Computed values

[r²SCAN, against HSE06's band edges] BiLa₃O₇ (space group Cmcm), interstitial Cl: defect's donor level, below the conduction-band bottom = 1.67 eV, defect's deepest level, from the nearer band edge = 1.05 eV, defect's acceptor level, above the valence-band top = 1.05 eV